DFT results

Calculations on decomposition of adsorbed W(CH<sub>3</sub>)(CH) to adsorbed W(CH) and adsorbed CH<sub>3</sub> on the W(110) surface with RPBE//rev-vdW-DF2 yield an activation barrier from the adsorbed reactant of 0.68 eV.